Within DFT-PBEsol, a 3-atom ruthenium cluster on the bare (0001) face of β-Si3N4 (not reacted with the substrate) (remark: the same calculation in r2SCAN+rVV10 missed its lab check; an atom lies within the surface; the surface is metastable, as it has a lower form) is found to have an energy of the heaped or upright form less the flat-lying form of 1.52 eV. polar orthorhombic (Pca21) HfO2 with In on 6.25% of the cation sites and Nb on 6.25% of the cation sites (zero stress, single Hf28In2Nb2O64 SQS, lowest-energy unconstrained switching path found, 32 f.u. reversed) was studied in DFT-PBEsol (remark: not checked against measurements), where its polarisation switching barrier equals 50.0 meV per formula unit.